Calculated properties

ScInLa2Se6 (scandium indium lanthanum selenide) in #6
functional: OFR2
remark: doubtful: it includes the strain energy of another functional's geometry
formation energy referenced to the P21/m phases of ScLaSe3 and InLaSe3: 22.5 meV per atom